Computed values

Task: estimate the EAM (force field) result for a (100)-oriented surface of Au-Ag-Cu compound Au5Ag2Cu [I4/mmm] (t_film = 6.0 Å).
Answer: surface energy per unit area 1.10 J/m^2

Q: What does TM give for a (100)-oriented surface of Sr-Ag-In compound Sr2Ag2In [C2/c] (t_film = 20.5 Å) (remark: doubtful: it includes the strain energy of another functional's geometry)?
A: The surface energy per unit area is 0.72 J/m^2.

Task: estimate the EAM (force field) result for a (110)-oriented surface of Zr-Ni-Cu-Al compound ZrNiCuAl [F-43m] (t_film = 8.6 Å).
Answer: surface energy per unit area 1.65 J/m^2

Q: What does PBEsol give for inverse Heusler Mn2CoGe(110) surface (t_film = 8.0 Å) (remark: doubtful: the run may have ended in a false, metastable or unconverged electronic or spin state)?
A: The surface energy per unit area is 2.36 J/m^2.